Simulation summary

compound & space group & case & theory & computed HOMO-LUMO energy gap ΔE$_{HL}$ [eV] \\
\hline
orthorhombic Mg$_2$NiO$_4$ & Imma & Au$_{\mathrm{Ni}}$, 1 in 8 & WC & 0.000 \\